First-principles data

Task: estimate the DFT-HSE06 result for a Cr substitutional on Al in dicalcium aluminate (Ca2Al2O5) (Ima2, no. 46) (site 4a at 0 0 0.49).
Answer: donor level (+1/0) above Ev 1.08 eV, donor level (+1/0) below Ec 4.27 eV, acceptor level (0/-1) above Ev 4.24 eV and acceptor level (0/-1) below Ec 1.11 eV

Q: What does r²SCAN with HSE06 band edges give for a Na monovacancy in sodium thioarsenite (Na3AsS3) (P2_13, no. 198) (site 4a at 0.08 0.08 0.08) (remark: further charges may be stable)?
A: The acceptor level (0/-1) above Ev is 1.05 eV and the acceptor level (0/-1) below Ec is 2.38 eV.